We ran r2SCAN on HSE06 geometries on substitutional Cu on the Zr site (CuZr) in m-zirconium(IV) oxide (charge 0, spin 1/2, about C1 symmetry, nucleus: Zr with 7 O at 2.04 to 2.27 Å, 4.74 Å from the atom with the most spin) (remark: hardly checked against measurements for such a metal; the isotropic part lacks core polarization; in a test radical the isotropic part was over 25% off the all-electron value) and found that its b(⁹¹Zr) (axial hf coupling, A∥ = a + 2b) is -0.82 MHz.